Computed values

[LDA] CN4Zr5 (R-3m), at 6 GPa: computed band gap = 0.00 eV